crystal & system & theory & remark & dissociation energy at 0 K [eV] \\
\hline
gas-phase dissociation MoOCl(NEtMe)⁺ → MoOCl⁺ + NEtMe & - & ωB97M-V//ωB97X-D3(BJ) & not checked against measurements & 4.16 \\
the gas-phase dissociation ZrH3Cl⁻ → ZrH3 + Cl⁻ & - & ωB97M-V//ωB97X-D3(BJ) & not checked against measurements & 2.89 \\
gas-phase dissociation SnMeBr2⁺ → SnMeBr + Br⁺ & - & ωB97M-V//ωB97X-D3(BJ) & not checked against measurements & 6.06 \\
gas-phase dissociation Si(NH2)(OMe)3⁺ → Si(NH2)(OMe)2⁺ + OCH3 & - & ωB97M-V//ωB97X-D3(BJ) & not checked against measurements & 2.00 \\
the gas-phase dissociation TaCl5(thf)⁺ → TaCl4(thf)⁺ + Cl & thf: tetrahydrofuran & ωB97M-V//ωB97X-D3(BJ) & not checked against measurements & 0.67 \\
removal of one neutral bromine atom from gaseous TaOBr⁻ to leave TaO⁻ & - & ωB97M-V//ωB97X-D3(BJ) & not checked against measurements & 4.70 \\
gas-phase dissociation MoO2Cl2(NHMe2)⁻ → MoOCl2(NHMe2) + O⁻ & - & ωB97M-V//ωB97X-D3(BJ) & not checked against measurements; a ground state's spin is unsure & 6.16 \\
the gas-phase dissociation HBr⁺ → Br⁺ + H & - & ωB97M-V//ωB97X-D3(BJ) & not checked against measurements & 3.87 \\
gas-phase dissociation MoCpH(CO)⁺ → MoCpH + CO⁺ & - & ωB97M-V//ωB97X-D3(BJ) & not checked against measurements; a ground state's spin is unsure & 9.23 \\
RuCl⁺ formation from gaseous RuCl₂⁺ by neutral loss of Cl & - & ωB97M-V//ωB97X-D3(BJ) & not checked against measurements & 2.34 \\
fragmentation of gas-phase Sn(SH)₄⁺ to SH⁺ and neutral Sn(SH)₃ & - & ωB97M-V//ωB97X-D3(BJ) & not checked against measurements & 4.25 \\
gas-phase dissociation Mo(NtBu)2(OH)⁻ → Mo(NtBu)2 + OH⁻ & - & ωB97M-V//ωB97X-D3(BJ) & not checked against measurements; a ground state's spin is unsure & 4.55 \\
gas-phase reaction Y(SH)⁻ → Y + SH⁻ & - & ωB97M-V//ωB97X-D3(BJ) & not checked against measurements; an atom's spin-orbit lowering may be too small & 2.06 \\
the gas-phase dissociation Rh(CO)3(NO)⁺ → Rh(CO)2(NO) + CO⁺ & - & ωB97M-V//ωB97X-D3(BJ) & not checked against measurements; far from the other functionals & 7.76 \\
gas-phase dissociation W(iPr)F5⁺ (in loosely held pieces) → W(iPr)F4⁺ + F & - & ωB97M-V//ωB97X-D3(BJ) & not checked against measurements; DFT may falsely share the charge between the ion's pieces & 3.75 \\
the gas-phase dissociation GeH2(GeH3)⁺ → GeH2⁺ (as loosely held pieces) + GeH3 & - & ωB97M-V//ωB97X-D3(BJ) & not checked against measurements & 3.18 \\
H⁺ loss from the rearranged gas-phase LaH₂(OH)⁺ ion to give LaH(OH) & - & ωB97M-V//ωB97X-D3(BJ) & not checked against measurements & 10.17 \\
fragmentation of gas-phase SeH(SiH₃)⁺ to SiH₃⁺ and neutral SeH & - & ωB97M-V//ωB97X-D3(BJ) & not checked against measurements & 2.07 \\
gas-phase dissociation i-C3F7OCH3⁺ → CF3CF(O)CF3 + CH3⁺ & parent molecule: heptafluoroisopropyl methyl ether & ωB97M-V//ωB97X-D3(BJ) & not checked against measurements & 2.58 \\
GaO⁺ formation from gaseous GaOI⁺ by neutral loss of I & - & ωB97M-V//ωB97X-D3(BJ) & not checked against measurements; unsure, as CCSD(T) disagrees & 2.65 \\
gas-phase dissociation Ni(CO)2(py)⁻ → Ni(CO)2⁻ + pyridine & py: pyridine & ωB97M-V//ωB97X-D3(BJ) & not checked against measurements; the double hybrid and the other functionals disagree & 1.06 \\
gas-phase dissociation SiH3(CH2tBu)⁺ → SiH2(CH2tBu)⁺ + H & - & ωB97M-V//ωB97X-D3(BJ) & not checked against measurements & 1.11 \\
gas-phase dissociation BH2(OEt)⁺ → BH2 + OEt⁺ (rearranged) & - & ωB97M-V//ωB97X-D3(BJ) & not checked against measurements & 2.17 \\
gas-phase dissociation SnEt⁻ → Sn + C2H5⁻ & - & ωB97M-V//ωB97X-D3(BJ) & not checked against measurements; an atom's spin-orbit lowering may be too small & 3.16 \\